DFT results

mBEEF predicts that a (100) slab of Zr$_{2}$Ag$_{3}$ [P4/nmm, #129] (3.5 Å thick film) (remark: doubtful: it includes the strain energy of another functional's geometry) has a surface energy σ of 1.51 J m-2.

PET-OMat-S (machine-learned potential) predicts that a (11$\bar{2}$0) slab of Cd$_{2}$HgSSe$_{2}$ [P3m1, #156] (8.5 Å thick film) has a surface energy σ of 0.22 J m-2.

r²SCAN+SOC gives the (110) surface of MgYPdAu [F-43m] (11.9 Å film) (remark: doubtful: it includes the strain energy of another functional's geometry) a surface energy σ of 1.06 J m-2.

r²SCAN predicts that a (10$\bar{1}$0) slab of MgCu$_{5}$ [R32, #155] (6.5 Å thick film) has a surface energy σ of 1.55 J m-2.

r²SCAN gives a (11$\bar{2}$0) slab of ordered Ba$_{0.5}$Sr$_{0.5}$Au$_{2}$ [P6/mmm, #191] (4.8 Å thick film) a surface energy σ of 0.79 J m-2.

MS0 predicts that a (110) slab of Mg$_{3}$IrAu$_{2}$ [P4/mmm, #123] (8.8 Å thick film) (remark: doubtful: it includes the strain energy of another functional's geometry) has a surface energy σ of 1.36 J m-2.

PET-OMat-S (machine-learned potential) predicts that a (11$\bar{2}$0) slab of MnHgSe$_{2}$ [R$\bar{3}$m, #166] (5.0 Å thick film) has a surface energy σ of 0.41 J m-2.

GGA-PBEsol gives a (10$\bar{1}$1) slab of D019 WIr$_{3}$ (16.1 Å thick film) a surface energy σ of 3.68 J m-2.

PET-MAD-S 1.6 (machine-learned potential) gives the (100) surface of Ti2Pd3 [Cmcm] (21.1 Å film) a surface energy σ of 1.81 J m-2.

MACE-MPA-0 (machine-learned potential) gives the (001) surface of KFeCl4 [P21/c] (9.7 Å film) a surface energy σ of 0.04 J m-2.

HSEsol gives a (11$\bar{2}$0) slab of SrGa$_{5}$ [P6/mmm, #191] (4.6 Å thick film) (remark: doubtful: it includes the strain energy of another functional's geometry) a surface energy σ of 0.70 J m-2.

SevenNet-l3i5 (machine-learned potential) predicts that a (001) slab of rutile titania [P4$_{2}$/mnm, #136] (4.4 Å thick film) has a surface energy σ of 1.82 J m-2. Experimentally, TiO2 (rutile, P42/mnm) has a mean surface energy of 2.2 J/m² (anhydrous surface).

MACE-MPA-0 (machine-learned potential) gives a (11$\bar{2}$0) slab of Ir$_{2}$CoAl [P3m1, #156] (8.1 Å thick film) a surface energy σ of 2.16 J m-2.

mBEEF gives the (100) surface of AuCu5 [Cmmm] (11.0 Å film) (remark: doubtful: it includes the strain energy of another functional's geometry) a surface energy σ of 1.32 J m-2.

GGA-PBEsol gives the (110) surface of Sr4CaO5 [I4/m] (11.3 Å film) a surface energy σ of 0.93 J m-2.

DFT-LDA gives the (100) surface of AgZnAsO4 [I-4] (12.4 Å film) (remark: doubtful: it includes the strain energy of another functional's geometry) a surface energy σ of 0.70 J m-2.

HSE predicts that a (110) slab of Ir$_{4}$Rh [I4/m, #87] (8.5 Å thick film) (remark: doubtful: it includes the strain energy of another functional's geometry) has a surface energy σ of 3.60 J m-2.

PET-OMAD-S (machine-learned potential) gives a (100) slab of ordered CdSn$_{0.5}$Ge$_{0.5}$As$_{2}$ [I$\bar{4}$, #82] (15.1 Å thick film) a surface energy σ of 0.56 J m-2.

HSE gives a (11$\bar{2}$0) slab of UCu$_{2}$P$_{2}$ [P$\bar{3}$m1, #164] (5.8 Å thick film) (remark: doubtful: it includes the strain energy of another functional's geometry) a surface energy σ of 1.16 J m-2.

MACE-MPA-0 (machine-learned potential) predicts that a (010) slab of Mg$_{2}$Pd$_{3}$As$_{2}$ [C2/m, #12] (9.2 Å thick film) has a surface energy σ of 0.97 J m-2.

HSE gives a (110) slab of Hf$_{2}$TiNi [P4/mmm, #123] (4.4 Å thick film) (remark: doubtful: it includes the strain energy of another functional's geometry) a surface energy σ of 1.57 J m-2.

MS-B86bl predicts that the (110) surface of TiV2Ir [F-43m] (8.5 Å film) (remark: doubtful: it includes the strain energy of another functional's geometry) has a surface energy σ of 2.75 J m-2.

optB88-vdW predicts that a (11$\bar{2}$0) slab of V$_{2}$ZnN [R$\bar{3}$m, #166] (8.6 Å thick film) (remark: doubtful: it includes the strain energy of another functional's geometry) has a surface energy σ of 2.58 J m-2.

r²SCAN predicts that a (100) slab of Ta$_{4}$WC$_{5}$ [C2/m, #12] (18.0 Å thick film) has a surface energy σ of 3.23 J m-2.

DFT-LDA gives a (110) slab of CsCl-type YAl (5.0 Å thick film) (remark: doubtful: it includes the strain energy of another functional's geometry) a surface energy σ of 1.29 J m-2.

HSE predicts that a (100) slab of Zr$_{2}$AuC [Cmcm, #63] (6.5 Å thick film) (remark: doubtful: it includes the strain energy of another functional's geometry) has a surface energy σ of 2.23 J m-2.

r²SCAN+SOC predicts that the (100) surface of PtZn3 [Pmmn] (4.4 Å film) (remark: doubtful: it includes the strain energy of another functional's geometry) has a surface energy σ of 1.10 J m-2.

r²SCAN gives a (11$\bar{2}$0) slab of KRhTe$_{2}$ [R3m, #160] (8.2 Å thick film) a surface energy σ of 0.52 J m-2.

GGA-PBEsol predicts that a (10$\bar{1}$0) slab of ZrAuIn [P$\bar{6}$2m, #189] (12.4 Å thick film) has a surface energy σ of 1.62 J m-2.

HSE12s predicts that the (110) surface of Sc2O [I41/amd] (10.8 Å film) (remark: doubtful: it includes the strain energy of another functional's geometry) has a surface energy σ of 1.68 J m-2.

DFT-LDA gives the (100) surface of Zn3SSeTe [Imm2] (6.1 Å film) (remark: doubtful: it includes the strain energy of another functional's geometry) a surface energy σ of 0.59 J m-2.

HSE predicts that a (001) slab of Pt$_{3}$Si [Pnma, #62] (11.0 Å thick film) (remark: doubtful: it includes the strain energy of another functional's geometry) has a surface energy σ of 1.84 J m-2.